Calculated properties

3C-SiC (No. 216), Zn_Si, charge -2, no free-carrier scattering, 1e20 defects/cm³ / PBEsol (partly with r²SCAN force constants) + T-matrix and Boltzmann transport (remark: the same calculation in r2SCAN missed its lab check on dopants that give free carriers; may not be converged in the phonon mesh) / κ_L (300 K, defect mass perturbation only): 270 W m-1 K-1